With r²SCAN, we obtain for Cu₄In₂MgSc (P4/mmm) a product of resistivity and electron mean free path along the least favourable axis of 19.8 ×10⁻¹⁶ Ω m².
With r²SCAN, we obtain for Cu₂Fe₃Pt₄ (C2/m) a product of resistivity and electron mean free path along the least favourable axis of 16.1 ×10⁻¹⁶ Ω m² and a degree of transport spin polarisation of 66 %.
Calculations on BC₃V₆ (P2₁/m) with r²SCAN yield a product of resistivity and electron mean free path along the least favourable axis of 21.5 ×10⁻¹⁶ Ω m².
With r²SCAN, we obtain for Ga₂IrLaRu (I4̄m2) a product of resistivity and electron mean free path along the least favourable axis of 34.9 ×10⁻¹⁶ Ω m².
With r²SCAN, we obtain for Sc4RhPt2Ag (R-3m) a product of resistivity and electron mean free path along the least favourable axis of 13.7 ×10⁻¹⁶ Ω m².
Calculations on AsCV₃ (Cmcm) with r²SCAN yield a product of resistivity and electron mean free path along the least favourable axis of 17.6 ×10⁻¹⁶ Ω m².
With r²SCAN, we obtain for S₆V₅ (P3̄1c) a product of resistivity and electron mean free path along the least favourable axis of 110 ×10⁻¹⁶ Ω m² and a degree of transport spin polarisation of 99 %.
With r²SCAN, we obtain for Fe₆Ge₆Sr (P6/mmm) a product of resistivity and electron mean free path along the least favourable axis of 49.5 ×10⁻¹⁶ Ω m².